Computed values

GW (G0W0@PBE) gives tetragonal YNbO4 (yttrium niobate) (P-4m2) (P = 4 GPa) a theoretical minimum direct band gap of 3.154 eV. Measurements on YNbO4 (C2/c) at ambient pressure find a band gap of 4.1 eV.